Computed values

formula, space group, system, theory, result
Sr2AlNbO6, P4/mmm, -0.75% uniaxial strain along [100], PBE, volume 12.3 Å³/atom
As2In4PSb, "R3m, rhombohedral", -2.25% (0001) biaxial strain, GFN1-xTB (tight binding), "energy relative to the unstrained cell 7.489 meV/atom; mean in-plane stress, positive in tension -1.848 GPa"
Y2VPO8, I-4m2, -3% biaxial strain in the (001) plane, r2SCAN, strain normal to the (001) plane 1.844 %
magnesium cadmium zinc oxide (MgCd4Zn3O8), "Pm, monoclinic", +1.2% strain applied along the [001] axis, r2SCAN, lattice constant a 8.088 Å; lattice constant b 3.381 Å; lattice constant c 8.239 Å; density 5.907 g/cm³; mean distance to the nearest neighbour 2.029 Å; shortest distance from Zn to its first shell of neighbours 1.961 Å
GeSSe, -, two-dimensional (2D) nanosheet, HSE06+SOC, calculated smallest direct gap 1.366 eV
calcium zinc oxide (CaZnO2), "I4_1/amd, tetragonal", -, PBEsol, formation energy -2.19 eV/atom
ordered Ga0.5Al0.5N, "P3m1, trigonal", -1.5% (0001) biaxial strain, PBE, electron effective mass 0.26 m_e
defect chalcopyrite Al2HgSe4, "I-4, tetragonal", "+3% equibiaxial strain in (110), other strain components zero", HSE06@PBE, calculated smallest direct gap 2.203 eV
hcp ruthenium metal, -, -0.8% (10-10) biaxial strain, EAM (force field), "energy relative to the unstrained cell 4.026 meV/atom; mean in-plane stress, positive in tension -6.264 GPa"
indium gallium aluminum oxide (InGaAl2O6), "Cm, monoclinic", -1% strain applied along the [100] axis, PBE, volume 11.5 Å³/atom
cubic sodium sulphide, -, "+1% equibiaxial strain in (001), other strain components zero", PBE+D3(BJ), "energy relative to the unstrained cell 0.816 meV/atom; mean in-plane stress, positive in tension 0.745 GPa"
CuPt-ordered In0.5Ga0.5As, -, -, PBE, lattice constant a 4.223 Å; lattice constant c 20.74 Å; density 5.200 g/cm³; mean distance to the nearest neighbour 2.539 Å; shortest distance from In to its first shell of neighbours 2.627 Å; longest distance from In to its first shell of neighbours 2.676 Å